[r2SCAN+U] Mo2 O5 in P4/n, #85: calculated density = 4.72 g/cm3, signed distance to the hull of all other phases (positive above) = 124 meV per atom
[HSEsol] Cr1 Cu8 In7 S8 Se8 in C2, #5: calculated density = 5.33 g/cm3, signed distance to the hull of all other phases (positive above) = 47 meV per atom
[r²SCAN] Zr3IrN in Cmcm: calculated density = 9.41 g/cm3, signed distance to the hull of all other phases (positive above) = -16 meV per atom, E_coh per atom = 7.07 eV/atom, total density of states (TDOS) at E_F = 0.50 per eV per atom
[r²SCAN] Ba1 Mo1 O8 P2 in C2/m, #12: calculated density = 4.12 g/cm3, signed distance to the hull of all other phases (positive above) = -15 meV per atom, E_coh per atom = 5.69 eV/atom
[r2SCAN+rVV10] K2NiF4-type Rb2ZnF4 in I4/mmm, #139: calculated density = 4.54 g/cm3, E_coh per atom = 3.89 eV/atom
[r2SCAN+rVV10] Ge1 La1 S3 in P2_1/c, #14: calculated density = 4.33 g/cm3, signed distance to the hull of all other phases (positive above) = 24 meV per atom, E_coh per atom = 4.98 eV/atom
[r²SCAN] Cd1 Cu2 S8 Sn3 in R-3m, #166: calculated density = 4.61 g/cm3, signed distance to the hull of all other phases (positive above) = -6 meV per atom, E_coh per atom = 3.52 eV/atom
[r²SCAN] Fe1 Ga6 Ge6 Tb4 in Im-3m, #229: calculated density = 8.09 g/cm3, signed distance to the hull of all other phases (positive above) = 73 meV per atom, total density of states (TDOS) at E_F = 0.32 per eV per atom
[optB86b-vdW] I1 S1 Sm1 in R-3m, #166: calculated density = 5.27 g/cm3, signed distance to the hull of all other phases (positive above) = 9 meV per atom; vs measured: density = 5.27 g/cm³ (rhombohedral, X-ray density)
[r2SCAN+rVV10] Bi2SnS4 in R-3m: calculated density = 6.16 g/cm3, signed distance to the hull of all other phases (positive above) = 48 meV per atom, E_coh per atom = 3.41 eV/atom
[r²SCAN] orthorhombic CrB: calculated density = 6.31 g/cm3, signed distance to the hull of all other phases (positive above) = 7 meV per atom, E_coh per atom = 5.26 eV/atom, total density of states (TDOS) at E_F = 0.53 per eV per atom; vs measured: density = 6.1 g/cm³ (δ, orthorhombic)
[r²SCAN] Ca2 Cd3 La1 in Cmmm, #65: calculated density = 5.35 g/cm3, signed distance to the hull of all other phases (positive above) = 27 meV per atom, E_coh per atom = 2.27 eV/atom, total density of states (TDOS) at E_F = 0.68 per eV per atom
[r²SCAN] D019 Fe3Sn: calculated density = 8.41 g/cm3, signed distance to the hull of all other phases (positive above) = 67 meV per atom, total density of states (TDOS) at E_F = 0.55 per eV per atom
[r2SCAN+rVV10] Ag5 Mg2 Sn1 in P4/mmm, #123: calculated density = 8.13 g/cm3, signed distance to the hull of all other phases (positive above) = 11 meV per atom, E_coh per atom = 2.98 eV/atom, total density of states (TDOS) at E_F = 0.26 per eV per atom
[r²SCAN] Ag2 Ca1 Zn9 in I4_1/amd, #141: calculated density = 7.15 g/cm3, signed distance to the hull of all other phases (positive above) = 30 meV per atom, E_coh per atom = 1.92 eV/atom, total density of states (TDOS) at E_F = 0.30 per eV per atom
[r2SCAN+rVV10] cubic perovskite CsCaBr3 in Pm-3m, #221: calculated density = 3.79 g/cm3, signed distance to the hull of all other phases (positive above) = -14 meV per atom, E_coh per atom = 3.74 eV/atom; vs measured: CsCaBr3 (Pm-3m): density = 3.72 g/cm³ (Eu2+-doped)
[r²SCAN] Al2 O6 Sr3 in I4/mmm, #139: calculated density = 4.84 g/cm3, signed distance to the hull of all other phases (positive above) = 44 meV per atom, E_coh per atom = 5.86 eV/atom
[r²SCAN] Cs3ScSe3 in P21/c: calculated density = 3.94 g/cm3, signed distance to the hull of all other phases (positive above) = 6 meV per atom, E_coh per atom = 3.60 eV/atom
[r²SCAN] Cd1 S3 Zn2 in Cc, #9: calculated density = 4.40 g/cm3, signed distance to the hull of all other phases (positive above) = 10 meV per atom, E_coh per atom = 3.06 eV/atom
[r²SCAN] In5As3Se3 in Pmm2: calculated density = 5.27 g/cm3, signed distance to the hull of all other phases (positive above) = 11 meV per atom, E_coh per atom = 3.08 eV/atom
[r2SCAN+U] Ca3HgFe12Ti16O48 in R3: calculated density = 5.01 g/cm3, signed distance to the hull of all other phases (positive above) = 58 meV per atom
[r²SCAN] C3 Hf1 Ti2 in Immm, #71: calculated density = 7.83 g/cm3, signed distance to the hull of all other phases (positive above) = 49 meV per atom, E_coh per atom = 7.40 eV/atom, total density of states (TDOS) at E_F = 0.13 per eV per atom
[r2SCAN+U+rVV10] O4 Ti1 V1 in C222_1, #20: calculated density = 4.04 g/cm3, signed distance to the hull of all other phases (positive above) = 42 meV per atom
[r²SCAN] Ge6 Mn6 Sm1 in P6/mmm, #191: calculated density = 7.90 g/cm3, signed distance to the hull of all other phases (positive above) = 68 meV per atom, total density of states (TDOS) at E_F = 0.30 per eV per atom